1. Al8SbAs7 [F-43m], C on Al's site, an ordered alloy, on the 16e site with 3 As + 1 Sb neighbours at a mean 2.49 Å: HSE06 dNN(C–As) at q = +1 2.10 angstrom, displacement of C from the lattice site in charge state +1 0.03 angstrom, dNN(C–As) at q = 0 2.12 angstrom, displacement of C from the lattice site in charge state 0 0.03 angstrom, dNN(C–As) at q = -1 2.18 angstrom, displacement of C from the lattice site in charge state -1 0.02 angstrom